Computed values

crystal	symmetry	system	method	remark	result
Nb₅Cr	No. 65	-	TM	doubtful: the cell isn't fully relaxed	density of states within about 0.2 eV of the Fermi energy 1.312 states/eV per atom
YAgCuSn	No. 216	-	optPBE-vdW	doubtful	mean carrier speed at the Fermi energy 8.364 10⁵ m/s
Sr2Ti2Sb2OF2	I4/mmm	-	DFT (PBEsol)	-	volume 19.1 Å3/atom
Ti3CoIr2Si3	P3m1	-	OFR2	doubtful: it includes the strain energy of another functional's geometry	E_f -0.46 eV/atom
Ga₂Se₃	No. 169	-	r2SCAN meta-GGA	-	average electron effective mass 0.18 m_0
BiTlF₆	No. 225	-	DFT (PBEsol)	-	theoretical E_gap 1.93 eV
Pd₉AgBi₂	No. 123	-	PET-MAD-S 1.6 (machine-learned potential)	-	volume 16.7 Å3/atom
ZnAl₂O₄	No. 111	-	HSE06 hybrid DFT	-	theoretical E_gap 4.98 eV
VWRu₂Ni₄Si₁₀	No. 5	-	DFT (PBEsol)	-	E_f -0.37 eV/atom
Ge₃ZnS₄	No. 166	with the lattice vectors of Sn₃ZnS₄	HSE06 hybrid DFT	-	theoretical E_gap 0.98 eV
TbMnSb₂	No. 129	-	HSE06 hybrid DFT	-	density of states within about 0.2 eV of the Fermi energy 0.336 states/eV per atom; spin polarisation of the electronic states near the Fermi level 22.99 %; largest local magnetic moment (spin contribution) 6.162 Bohr magnetons
Fe₅CoPd₆	No. 71	-	GAM	-	theoretical E_gap 0.00 eV